Relaxed structures from a DFT study of these cases:
- a 2-atom Zn cluster on TiN(111), with a full layer of NH in the places of the next N
- a single Zn adatom on TiN(111), with a full layer of NH in the places of the next N
- a 3-atom Zn cluster on TiN(111), with a full layer of NH in the places of the next N
- a 4-atom Zn cluster on TiN(111), with a full layer of NH in the places of the next N
- a 5-atom Zn cluster on TiN(111), with a full layer of NH in the places of the next N
- a 6-atom Zn cluster on TiN(111), with a full layer of NH in the places of the next N

They can include metastable forms and reference structures, such as a clean host or a free molecule. Learned potentials proposed many of the starting structures, and made any amorphous part.

A slab (H12N48O12Ti48Zn2), relaxed in PBEsol with the first 48 atoms held:
122
Lattice="10.3475 0 0 -5.1737 8.9612 0 0 0 28.9" pbc="T T F"
O 1.725 0 2
O 6.898 0 2
O -0.862 1.494 2
O 4.311 1.494 2
O 1.725 2.987 2
O 6.898 2.987 2
O -0.862 4.481 2
O 4.311 4.481 2
O -3.449 5.974 2
O 1.725 5.974 2
O -0.862 7.468 2
O 4.311 7.468 2
Ti 3.449 0 2.95
Ti 8.623 0 2.95
Ti 0.862 1.494 2.95
Ti 6.036 1.494 2.95
Ti -1.725 2.987 2.95
Ti 3.449 2.987 2.95
Ti 0.862 4.481 2.95
Ti 6.036 4.481 2.95
Ti -1.725 5.974 2.95
Ti 3.449 5.974 2.95
Ti -4.312 7.468 2.95
Ti 0.862 7.468 2.95
N 0 0 4.17
N 5.174 0 4.17
N 2.587 1.494 4.17
N 7.761 1.494 4.17
N 0 2.987 4.17
N 5.174 2.987 4.17
N -2.587 4.481 4.17
N 2.587 4.481 4.17
N 0 5.974 4.17
N 5.174 5.974 4.17
N -2.587 7.468 4.17
N 2.587 7.468 4.17
Ti 1.725 0 5.389
Ti 6.898 0 5.389
Ti -0.862 1.494 5.389
Ti 4.311 1.494 5.389
Ti 1.725 2.987 5.389
Ti 6.898 2.987 5.389
Ti -0.862 4.481 5.389
Ti 4.311 4.481 5.389
Ti -3.449 5.974 5.389
Ti 1.725 5.974 5.389
Ti -0.862 7.468 5.389
Ti 4.311 7.468 5.389
N 3.45 0 6.591
N 8.622 0.001 6.591
N 0.862 1.494 6.591
N 6.036 1.494 6.593
N -1.726 2.987 6.592
N 3.45 2.987 6.592
N 0.862 4.481 6.591
N 6.036 4.48 6.592
N -1.725 5.974 6.591
N 3.449 5.974 6.592
N -4.312 7.467 6.592
N 0.862 7.468 6.592
Ti -0.001 0 7.799
Ti 5.173 0.001 7.802
Ti 2.586 1.493 7.8
Ti 7.759 1.494 7.804
Ti 0 2.987 7.8
Ti 5.174 2.987 7.804
Ti 2.586 4.481 7.8
Ti 7.759 4.481 7.804
Ti -0.001 5.974 7.799
Ti 5.173 5.974 7.801
Ti -2.587 7.468 7.8
Ti 2.587 7.467 7.8
N 1.724 0 9.012
N 6.898 0 9.014
N -0.861 1.493 9.012
N 4.311 1.492 9.014
N 1.723 2.987 9.012
N 6.898 2.987 9.017
N -0.861 4.481 9.012
N 4.311 4.483 9.013
N -3.45 5.975 9.014
N 1.725 5.974 9.012
N -0.863 7.468 9.012
N 4.311 7.468 9.012
Ti 3.449 0.002 10.232
Ti 0.86 1.493 10.232
Ti 6.038 1.494 10.24
Ti -1.725 2.987 10.227
Ti 3.444 2.987 10.221
Ti 0.861 4.482 10.232
Ti 6.038 4.48 10.238
Ti -1.723 5.977 10.228
Ti 3.45 5.973 10.233
Ti -4.31 7.466 10.229
Ti 0.864 7.469 10.228
Ti 3.45 8.959 10.228
N 0 0 11.302
N 2.586 1.495 11.302
N 7.765 1.493 11.304
N -0.001 2.987 11.303
N 5.169 2.987 11.304
N -2.583 4.482 11.303
N 2.587 4.479 11.302
N 0 5.975 11.302
N 5.174 5.975 11.305
N -2.586 7.468 11.303
N 2.588 7.467 11.302
N 0 8.96 11.305
H 2.591 1.493 12.325
H 7.802 1.481 12.332
H -0.003 2.988 12.326
H 5.089 2.991 12.331
H -2.548 4.495 12.332
H 2.591 4.481 12.326
H 0 5.983 12.325
H 5.174 5.993 12.334
H -2.592 7.455 12.326
H 2.581 7.48 12.326
H -0.003 8.939 12.334
H 5.174 8.952 12.326
Zn 6.07 1.552 14.178
Zn 6.077 4.415 14.188

A slab (H12N48O12Ti48Zn3), relaxed in r2SCAN+rVV10 with the first 48 atoms held:
123
Lattice="10.3475 0 0 -5.1737 8.9612 0 0 0 28.9" pbc="T T F"
O 1.725 0 2
O 6.898 0 2
O -0.862 1.494 2
O 4.311 1.494 2
O 1.725 2.987 2
O 6.898 2.987 2
O -0.862 4.481 2
O 4.311 4.481 2
O -3.449 5.974 2
O 1.725 5.974 2
O -0.862 7.468 2
O 4.311 7.468 2
Ti 3.449 0 2.95
Ti 8.623 0 2.95
Ti 0.862 1.494 2.95
Ti 6.036 1.494 2.95
Ti -1.725 2.987 2.95
Ti 3.449 2.987 2.95
Ti 0.862 4.481 2.95
Ti 6.036 4.481 2.95
Ti -1.725 5.974 2.95
Ti 3.449 5.974 2.95
Ti -4.312 7.468 2.95
Ti 0.862 7.468 2.95
N 0 0 4.17
N 5.174 0 4.17
N 2.587 1.494 4.17
N 7.761 1.494 4.17
N 0 2.987 4.17
N 5.174 2.987 4.17
N -2.587 4.481 4.17
N 2.587 4.481 4.17
N 0 5.974 4.17
N 5.174 5.974 4.17
N -2.587 7.468 4.17
N 2.587 7.468 4.17
Ti 1.725 0 5.389
Ti 6.898 0 5.389
Ti -0.862 1.494 5.389
Ti 4.311 1.494 5.389
Ti 1.725 2.987 5.389
Ti 6.898 2.987 5.389
Ti -0.862 4.481 5.389
Ti 4.311 4.481 5.389
Ti -3.449 5.974 5.389
Ti 1.725 5.974 5.389
Ti -0.862 7.468 5.389
Ti 4.311 7.468 5.389
N 3.449 0 6.606
N 8.623 0.001 6.606
N 0.862 1.494 6.606
N 6.037 1.494 6.606
N -1.724 2.987 6.606
N 3.449 2.987 6.606
N 0.862 4.48 6.606
N 6.036 4.481 6.606
N -1.725 5.974 6.606
N 3.449 5.974 6.606
N -4.312 7.469 6.606
N 0.863 7.468 6.606
Ti -0.001 0.001 7.827
Ti 5.173 0 7.821
Ti 2.586 1.493 7.823
Ti 7.762 1.493 7.827
Ti -0.001 2.986 7.827
Ti 5.173 2.987 7.821
Ti -2.587 4.48 7.823
Ti 2.587 4.481 7.821
Ti 0 5.974 7.821
Ti 5.174 5.974 7.821
Ti -2.587 7.468 7.821
Ti 2.587 7.468 7.823
N 1.726 0 9.046
N 4.31 1.494 9.044
N 1.726 2.987 9.046
N 6.898 2.989 9.046
N -0.864 4.482 9.046
N 4.311 4.481 9.046
N -3.449 5.973 9.044
N 1.725 5.975 9.044
N -0.862 7.468 9.046
N 4.31 7.467 9.046
N 1.724 8.96 9.046
N -0.862 1.494 9.052
Ti 8.623 0 10.284
Ti 0.862 1.494 10.285
Ti 6.031 1.494 10.268
Ti -1.724 2.987 10.284
Ti 3.447 2.989 10.28
Ti 0.865 4.485 10.268
Ti 6.036 4.478 10.279
Ti -1.722 5.973 10.28
Ti 3.452 5.976 10.28
Ti -4.309 7.464 10.268
Ti 0.862 7.471 10.279
Ti -1.727 8.96 10.279
N 5.173 0.002 11.347
N 2.587 1.494 11.349
N 7.755 1.494 11.345
N 0.003 2.992 11.345
N 5.173 2.986 11.347
N -2.587 4.481 11.349
N 2.586 4.482 11.347
N 0.001 5.974 11.347
N 5.175 5.974 11.347
N -2.588 7.467 11.347
N 2.586 7.467 11.349
N -5.171 8.956 11.345
H 5.18 0.006 12.362
H 2.618 1.494 12.367
H 7.652 1.493 12.36
H 5.181 2.984 12.362
H 0.054 3.081 12.36
H -2.602 4.508 12.367
H 2.58 4.479 12.362
H 0.001 5.967 12.362
H 5.175 5.983 12.362
H 2.572 7.442 12.367
H -2.594 7.472 12.362
H -5.12 8.867 12.36
Zn 8.708 0.15 14.284
Zn 0.685 1.491 14.283
Zn 8.708 2.833 14.282

A slab (H12N48O12Ti48Zn3), relaxed in r2SCAN+rVV10 with the first 48 atoms held:
123
Lattice="10.3475 0 0 -5.1737 8.9612 0 0 0 28.9" pbc="T T F"
O 1.725 0 2
O 6.898 0 2
O -0.862 1.494 2
O 4.311 1.494 2
O 1.725 2.987 2
O 6.898 2.987 2
O -0.862 4.481 2
O 4.311 4.481 2
O -3.449 5.974 2
O 1.725 5.974 2
O -0.862 7.468 2
O 4.311 7.468 2
Ti 3.449 0 2.95
Ti 8.623 0 2.95
Ti 0.862 1.494 2.95
Ti 6.036 1.494 2.95
Ti -1.725 2.987 2.95
Ti 3.449 2.987 2.95
Ti 0.862 4.481 2.95
Ti 6.036 4.481 2.95
Ti -1.725 5.974 2.95
Ti 3.449 5.974 2.95
Ti -4.312 7.468 2.95
Ti 0.862 7.468 2.95
N 0 0 4.17
N 5.174 0 4.17
N 2.587 1.494 4.17
N 7.761 1.494 4.17
N 0 2.987 4.17
N 5.174 2.987 4.17
N -2.587 4.481 4.17
N 2.587 4.481 4.17
N 0 5.974 4.17
N 5.174 5.974 4.17
N -2.587 7.468 4.17
N 2.587 7.468 4.17
Ti 1.725 0 5.389
Ti 6.898 0 5.389
Ti -0.862 1.494 5.389
Ti 4.311 1.494 5.389
Ti 1.725 2.987 5.389
Ti 6.898 2.987 5.389
Ti -0.862 4.481 5.389
Ti 4.311 4.481 5.389
Ti -3.449 5.974 5.389
Ti 1.725 5.974 5.389
Ti -0.862 7.468 5.389
Ti 4.311 7.468 5.389
N 3.449 0 6.606
N 8.623 0 6.606
N 0.863 1.494 6.606
N 6.036 1.494 6.606
N -1.725 2.987 6.606
N 3.449 2.987 6.606
N 0.863 4.481 6.606
N 6.036 4.481 6.606
N -1.725 5.974 6.606
N 3.449 5.974 6.606
N -4.312 7.468 6.606
N 0.862 7.468 6.606
Ti 0 0 7.822
Ti 5.174 0 7.824
Ti 2.587 1.494 7.824
Ti 7.76 1.494 7.824
Ti 0 2.987 7.823
Ti 5.174 2.987 7.825
Ti -2.587 4.48 7.824
Ti 2.587 4.48 7.824
Ti 0 5.974 7.821
Ti 5.174 5.974 7.824
Ti -2.587 7.467 7.823
Ti 2.586 7.468 7.823
N 1.724 0 9.046
N -0.862 1.493 9.046
N 4.311 1.492 9.046
N 1.723 2.987 9.047
N 6.9 2.987 9.046
N -0.862 4.481 9.046
N 4.311 4.482 9.046
N -3.449 5.975 9.047
N 1.724 5.975 9.046
N -0.863 7.467 9.046
N 4.311 7.468 9.046
N 1.725 8.96 9.047
Ti 3.449 0.001 10.28
Ti 0.861 1.495 10.279
Ti 6.038 1.491 10.276
Ti -1.725 2.987 10.279
Ti 3.446 2.988 10.276
Ti 0.861 4.481 10.278
Ti 6.038 4.484 10.277
Ti -1.724 5.976 10.278
Ti 3.45 5.974 10.28
Ti -4.31 7.469 10.279
Ti 0.863 7.467 10.278
Ti 3.449 8.96 10.279
N 0 0 11.349
N 5.173 0 11.347
N 2.587 1.494 11.347
N 7.761 1.493 11.347
N -0.001 2.987 11.349
N 5.174 2.987 11.339
N -2.586 4.481 11.347
N 2.587 4.481 11.347
N 0 5.974 11.348
N 5.174 5.974 11.347
N -2.586 7.469 11.349
N 2.587 7.467 11.349
H 0.001 0.001 12.364
H 2.575 1.474 12.365
H 7.785 1.495 12.365
H 0.008 2.989 12.364
H 5.17 2.983 12.359
H -2.554 4.484 12.365
H 2.57 4.506 12.365
H 0.001 5.975 12.363
H 5.161 5.997 12.365
H -2.589 7.462 12.364
H 2.583 7.475 12.364
H -0.012 8.934 12.365
Zn 5.917 1.618 14.332
Zn 3.619 3.03 14.334
Zn 5.991 4.313 14.326

A slab (H12N48O12Ti48Zn3), relaxed in RPBE with the first 48 atoms held:
123
Lattice="10.3475 0 0 -5.1737 8.9612 0 0 0 28.9" pbc="T T F"
O 1.725 0 2
O 6.898 0 2
O -0.862 1.494 2
O 4.311 1.494 2
O 1.725 2.987 2
O 6.898 2.987 2
O -0.862 4.481 2
O 4.311 4.481 2
O -3.449 5.974 2
O 1.725 5.974 2
O -0.862 7.468 2
O 4.311 7.468 2
Ti 3.449 0 2.95
Ti 8.623 0 2.95
Ti 0.862 1.494 2.95
Ti 6.036 1.494 2.95
Ti -1.725 2.987 2.95
Ti 3.449 2.987 2.95
Ti 0.862 4.481 2.95
Ti 6.036 4.481 2.95
Ti -1.725 5.974 2.95
Ti 3.449 5.974 2.95
Ti -4.312 7.468 2.95
Ti 0.862 7.468 2.95
N 0 0 4.17
N 5.174 0 4.17
N 2.587 1.494 4.17
N 7.761 1.494 4.17
N 0 2.987 4.17
N 5.174 2.987 4.17
N -2.587 4.481 4.17
N 2.587 4.481 4.17
N 0 5.974 4.17
N 5.174 5.974 4.17
N -2.587 7.468 4.17
N 2.587 7.468 4.17
Ti 1.725 0 5.389
Ti 6.898 0 5.389
Ti -0.862 1.494 5.389
Ti 4.311 1.494 5.389
Ti 1.725 2.987 5.389
Ti 6.898 2.987 5.389
Ti -0.862 4.481 5.389
Ti 4.311 4.481 5.389
Ti -3.449 5.974 5.389
Ti 1.725 5.974 5.389
Ti -0.862 7.468 5.389
Ti 4.311 7.468 5.389
N 3.449 0 6.639
N 8.623 0 6.639
N 0.862 1.494 6.639
N 6.037 1.494 6.639
N -1.725 2.987 6.639
N 3.449 2.987 6.639
N 0.862 4.48 6.639
N 6.036 4.481 6.639
N -1.725 5.974 6.639
N 3.449 5.974 6.639
N -4.312 7.468 6.639
N 0.862 7.468 6.639
Ti 0 0.001 7.882
Ti 5.174 0.001 7.881
Ti 2.586 1.494 7.883
Ti 7.762 1.494 7.882
Ti -0.001 2.986 7.882
Ti 5.174 2.987 7.881
Ti -2.586 4.48 7.883
Ti 2.586 4.48 7.881
Ti 0 5.974 7.881
Ti 5.174 5.975 7.881
Ti -2.587 7.468 7.881
Ti 2.587 7.469 7.882
N 1.724 0 9.123
N 6.899 0 9.123
N -0.862 1.494 9.123
N 4.312 1.494 9.122
N 1.724 2.987 9.123
N 6.899 2.987 9.123
N -0.862 4.48 9.123
N 4.311 4.481 9.121
N -3.449 5.974 9.122
N 1.725 5.974 9.122
N -0.862 7.468 9.121
N 4.312 7.468 9.123
Ti 3.449 0 10.372
Ti 8.623 0.001 10.374
Ti 0.862 1.494 10.374
Ti 6.036 1.494 10.371
Ti -1.724 2.987 10.374
Ti 3.449 2.987 10.371
Ti 0.862 4.48 10.371
Ti 6.036 4.481 10.371
Ti -1.725 5.974 10.371
Ti 3.449 5.974 10.371
Ti -4.312 7.468 10.371
Ti 0.863 7.468 10.371
N 5.174 -0.001 11.47
N 2.587 1.494 11.472
N 7.758 1.494 11.471
N 0.001 2.989 11.472
N 5.174 2.988 11.47
N -2.587 4.48 11.472
N 2.588 4.481 11.47
N 0 5.975 11.47
N 5.173 5.974 11.47
N -2.586 7.468 11.47
N 2.587 7.468 11.472
N -5.173 8.959 11.472
H 5.164 0.001 12.49
H 2.586 1.494 12.492
H 7.758 1.493 12.491
H 0.001 2.989 12.491
H 5.163 2.986 12.489
H -2.587 4.479 12.492
H 2.591 4.49 12.49
H 0.006 5.983 12.49
H 5.18 5.966 12.489
H -2.582 7.458 12.49
H 2.587 7.469 12.492
H -5.174 8.96 12.491
Zn 0.901 1.509 16.433
Zn -1.712 3.051 16.439
Zn 8.615 0.014 16.465

A slab (H12N48O12Ti48Zn3), relaxed in PBEsol with the first 48 atoms held:
123
Lattice="10.3475 0 0 -5.1737 8.9612 0 0 0 28.9" pbc="T T F"
O 1.725 0 2
O 6.898 0 2
O -0.862 1.494 2
O 4.311 1.494 2
O 1.725 2.987 2
O 6.898 2.987 2
O -0.862 4.481 2
O 4.311 4.481 2
O -3.449 5.974 2
O 1.725 5.974 2
O -0.862 7.468 2
O 4.311 7.468 2
Ti 3.449 0 2.95
Ti 8.623 0 2.95
Ti 0.862 1.494 2.95
Ti 6.036 1.494 2.95
Ti -1.725 2.987 2.95
Ti 3.449 2.987 2.95
Ti 0.862 4.481 2.95
Ti 6.036 4.481 2.95
Ti -1.725 5.974 2.95
Ti 3.449 5.974 2.95
Ti -4.312 7.468 2.95
Ti 0.862 7.468 2.95
N 0 0 4.17
N 5.174 0 4.17
N 2.587 1.494 4.17
N 7.761 1.494 4.17
N 0 2.987 4.17
N 5.174 2.987 4.17
N -2.587 4.481 4.17
N 2.587 4.481 4.17
N 0 5.974 4.17
N 5.174 5.974 4.17
N -2.587 7.468 4.17
N 2.587 7.468 4.17
Ti 1.725 0 5.389
Ti 6.898 0 5.389
Ti -0.862 1.494 5.389
Ti 4.311 1.494 5.389
Ti 1.725 2.987 5.389
Ti 6.898 2.987 5.389
Ti -0.862 4.481 5.389
Ti 4.311 4.481 5.389
Ti -3.449 5.974 5.389
Ti 1.725 5.974 5.389
Ti -0.862 7.468 5.389
Ti 4.311 7.468 5.389
N 3.449 0 6.591
N 8.623 0.001 6.592
N 0.862 1.494 6.592
N 6.037 1.494 6.591
N -1.724 2.987 6.592
N 3.449 2.987 6.592
N 0.862 4.48 6.591
N 6.036 4.481 6.591
N -1.724 5.974 6.591
N 3.449 5.975 6.592
N -4.312 7.468 6.591
N 0.863 7.468 6.591
Ti -0.001 0.001 7.804
Ti 5.173 0 7.799
Ti 2.587 1.494 7.802
Ti 7.762 1.494 7.804
Ti -0.001 2.986 7.804
Ti 5.173 2.987 7.799
Ti -2.587 4.48 7.802
Ti 2.587 4.481 7.8
Ti 0 5.975 7.799
Ti 5.174 5.974 7.799
Ti -2.587 7.467 7.8
Ti 2.587 7.468 7.802
N 1.726 0 9.013
N -0.862 1.494 9.017
N 4.31 1.494 9.011
N 1.726 2.987 9.013
N 6.898 2.989 9.013
N -0.863 4.482 9.013
N 4.312 4.481 9.013
N -3.449 5.973 9.011
N 1.725 5.975 9.011
N -0.862 7.468 9.013
N 4.31 7.467 9.013
N 1.724 8.96 9.013
Ti 8.623 0.001 10.237
Ti 0.862 1.494 10.237
Ti 6.032 1.494 10.223
Ti -1.724 2.987 10.237
Ti 3.447 2.989 10.233
Ti 0.865 4.485 10.223
Ti 6.036 4.478 10.233
Ti -1.722 5.973 10.233
Ti 3.452 5.976 10.233
Ti -4.309 7.464 10.223
Ti 0.862 7.471 10.233
Ti -1.727 8.96 10.233
N 5.173 0.001 11.302
N 2.587 1.494 11.306
N 7.755 1.494 11.302
N 0.003 2.992 11.302
N 5.173 2.986 11.302
N -2.587 4.48 11.306
N 2.586 4.482 11.302
N 0.001 5.974 11.302
N 5.175 5.974 11.302
N -2.588 7.467 11.302
N 2.587 7.468 11.306
N -5.171 8.957 11.302
H 5.182 0.005 12.326
H 2.598 1.494 12.335
H 7.669 1.493 12.331
H 5.182 2.983 12.326
H 0.046 3.066 12.331
H -2.592 4.49 12.335
H 2.579 4.476 12.326
H 0 5.965 12.326
H 5.174 5.984 12.326
H -2.595 7.473 12.326
H 2.582 7.459 12.335
H -5.128 8.882 12.331
Zn 8.71 0.15 14.203
Zn 0.686 1.492 14.203
Zn 8.71 2.833 14.202

A slab (H12N48O12Ti48Zn4), relaxed in r2SCAN+rVV10 with the first 48 atoms held:
124
Lattice="10.3475 0 0 -5.1737 8.9612 0 0 0 28.9" pbc="T T F"
O 1.725 0 2
O 6.898 0 2
O -0.862 1.494 2
O 4.311 1.494 2
O 1.725 2.987 2
O 6.898 2.987 2
O -0.862 4.481 2
O 4.311 4.481 2
O -3.449 5.974 2
O 1.725 5.974 2
O -0.862 7.468 2
O 4.311 7.468 2
Ti 3.449 0 2.95
Ti 8.623 0 2.95
Ti 0.862 1.494 2.95
Ti 6.036 1.494 2.95
Ti -1.725 2.987 2.95
Ti 3.449 2.987 2.95
Ti 0.862 4.481 2.95
Ti 6.036 4.481 2.95
Ti -1.725 5.974 2.95
Ti 3.449 5.974 2.95
Ti -4.312 7.468 2.95
Ti 0.862 7.468 2.95
N 0 0 4.17
N 5.174 0 4.17
N 2.587 1.494 4.17
N 7.761 1.494 4.17
N 0 2.987 4.17
N 5.174 2.987 4.17
N -2.587 4.481 4.17
N 2.587 4.481 4.17
N 0 5.974 4.17
N 5.174 5.974 4.17
N -2.587 7.468 4.17
N 2.587 7.468 4.17
Ti 1.725 0 5.389
Ti 6.898 0 5.389
Ti -0.862 1.494 5.389
Ti 4.311 1.494 5.389
Ti 1.725 2.987 5.389
Ti 6.898 2.987 5.389
Ti -0.862 4.481 5.389
Ti 4.311 4.481 5.389
Ti -3.449 5.974 5.389
Ti 1.725 5.974 5.389
Ti -0.862 7.468 5.389
Ti 4.311 7.468 5.389
N 3.45 0 6.611
N 8.623 0 6.61
N 0.863 1.494 6.61
N 6.036 1.494 6.61
N -1.724 2.988 6.611
N 3.45 2.988 6.611
N 0.863 4.481 6.61
N 6.037 4.482 6.611
N -1.724 5.975 6.611
N 3.45 5.975 6.611
N -4.311 7.468 6.611
N 0.862 7.468 6.611
Ti 0.001 0.003 7.835
Ti 5.175 0.002 7.835
Ti 2.588 1.495 7.835
Ti 7.762 1.495 7.834
Ti 0.002 2.989 7.835
Ti 5.174 2.988 7.834
Ti -2.585 4.484 7.836
Ti 2.587 4.483 7.834
Ti 0.001 5.976 7.835
Ti 5.175 5.976 7.837
Ti -2.586 7.468 7.837
Ti 2.588 7.469 7.835
N 4.312 1.494 9.049
N 6.899 2.986 9.048
N 4.311 4.483 9.049
N 1.724 0.002 9.05
N 6.9 0 9.052
N -0.86 1.493 9.051
N 1.724 2.988 9.051
N -0.861 4.482 9.051
N -3.448 5.977 9.053
N 1.726 5.975 9.051
N -0.862 7.468 9.051
N 4.311 7.469 9.052
Ti 3.453 0.008 10.284
Ti 8.625 0.001 10.288
Ti 0.865 1.496 10.291
Ti 6.04 1.494 10.288
Ti -1.72 2.986 10.28
Ti 3.448 2.992 10.283
Ti 0.861 4.484 10.288
Ti 6.039 4.488 10.28
Ti -1.722 5.98 10.294
Ti 3.45 5.977 10.29
Ti -4.309 7.471 10.287
Ti 0.863 7.471 10.287
N 5.175 2.99 11.345
N 7.761 4.477 11.349
N 0.001 0.001 11.357
N 5.174 0.001 11.354
N 2.589 1.496 11.355
N 7.762 1.496 11.355
N -0.001 2.988 11.356
N 2.587 4.482 11.354
N 0.001 5.976 11.359
N 5.175 5.974 11.355
N -2.586 7.473 11.355
N 2.587 7.468 11.356
H 2.595 1.49 12.373
H 7.775 1.487 12.373
H 0.007 2.985 12.371
H 5.166 3.004 12.366
H 7.788 4.397 12.365
H 2.567 4.486 12.373
H 0.009 5.983 12.377
H 5.151 5.975 12.373
H -2.586 7.521 12.372
H 2.57 7.467 12.372
H -0.025 8.922 12.373
H 5.172 8.957 12.372
Zn 6.172 4.246 14.327
Zn -2.034 5.938 14.341
Zn 5.876 1.602 14.354
Zn 3.722 3.173 14.413

A slab (H12N48O12Ti48Zn4), relaxed in r2SCAN+rVV10 with the first 48 atoms held:
124
Lattice="10.3475 0 0 -5.1737 8.9612 0 0 0 28.9" pbc="T T F"
O 1.725 0 2
O 6.898 0 2
O -0.862 1.494 2
O 4.311 1.494 2
O 1.725 2.987 2
O 6.898 2.987 2
O -0.862 4.481 2
O 4.311 4.481 2
O -3.449 5.974 2
O 1.725 5.974 2
O -0.862 7.468 2
O 4.311 7.468 2
Ti 3.449 0 2.95
Ti 8.623 0 2.95
Ti 0.862 1.494 2.95
Ti 6.036 1.494 2.95
Ti -1.725 2.987 2.95
Ti 3.449 2.987 2.95
Ti 0.862 4.481 2.95
Ti 6.036 4.481 2.95
Ti -1.725 5.974 2.95
Ti 3.449 5.974 2.95
Ti -4.312 7.468 2.95
Ti 0.862 7.468 2.95
N 0 0 4.17
N 5.174 0 4.17
N 2.587 1.494 4.17
N 7.761 1.494 4.17
N 0 2.987 4.17
N 5.174 2.987 4.17
N -2.587 4.481 4.17
N 2.587 4.481 4.17
N 0 5.974 4.17
N 5.174 5.974 4.17
N -2.587 7.468 4.17
N 2.587 7.468 4.17
Ti 1.725 0 5.389
Ti 6.898 0 5.389
Ti -0.862 1.494 5.389
Ti 4.311 1.494 5.389
Ti 1.725 2.987 5.389
Ti 6.898 2.987 5.389
Ti -0.862 4.481 5.389
Ti 4.311 4.481 5.389
Ti -3.449 5.974 5.389
Ti 1.725 5.974 5.389
Ti -0.862 7.468 5.389
Ti 4.311 7.468 5.389
N 3.45 -0.001 6.61
N 8.623 0.001 6.612
N 0.862 1.493 6.611
N 6.036 1.496 6.609
N -1.726 2.989 6.609
N 3.449 2.987 6.609
N 0.863 4.48 6.609
N 6.036 4.482 6.611
N -1.724 5.976 6.609
N 3.449 5.974 6.612
N -4.311 7.468 6.613
N 0.863 7.468 6.609
Ti 5.179 0.003 7.829
Ti 2.589 1.492 7.834
Ti 7.757 1.505 7.835
Ti -0.003 2.988 7.832
Ti 5.17 2.987 7.832
Ti -2.584 4.486 7.833
Ti 2.584 4.472 7.837
Ti 0.004 5.974 7.83
Ti 5.17 5.984 7.846
Ti -2.579 7.469 7.839
Ti 2.595 7.469 7.84
Ti 5.17 8.955 7.846
N 6.899 0.007 9.042
N 9.48 1.497 9.046
N 4.307 4.479 9.046
N -3.444 5.98 9.049
N 1.725 5.97 9.042
N -0.855 7.468 9.05
N -3.445 8.957 9.049
N 4.312 1.494 9.052
N 1.722 2.981 9.051
N 6.896 2.994 9.052
N -0.863 4.481 9.052
N 4.313 7.469 9.072
Ti 3.448 0.009 10.296
Ti 8.614 0.015 10.274
Ti 0.876 1.513 10.252
Ti 6.037 1.493 10.293
Ti -1.72 2.981 10.3
Ti 3.454 3 10.3
Ti 0.863 4.487 10.292
Ti 6.047 4.469 10.251
Ti -1.726 5.972 10.297
Ti 3.44 5.966 10.276
Ti -4.288 7.472 10.292
Ti 0.845 7.47 10.252
N 2.581 1.493 11.358
N 7.759 1.495 11.361
N 0.002 2.979 11.358
N 5.177 2.997 11.358
N 2.584 4.48 11.361
N 7.754 4.483 11.357
N 0.006 5.981 11.356
N 5.161 5.991 11.409
N -2.583 7.468 11.365
N 2.598 7.468 11.386
N 5.162 8.945 11.409
N 0.006 8.957 11.356
H 0.237 0.471 12.271
H 5.409 5.503 12.271
H 2.102 7.465 12.28
H 7.775 1.427 12.378
H 2.595 1.516 12.373
H 0.017 3.011 12.373
H 5.193 2.953 12.372
H 7.766 4.448 12.372
H 2.598 4.537 12.378
H -0.006 5.977 12.372
H -2.611 7.464 12.381
H -0.004 8.946 12.372
Zn 4.332 7.469 12.759
Zn 3.196 6.2 14.859
Zn 3.207 8.749 14.859
Zn 5.384 7.465 15.163
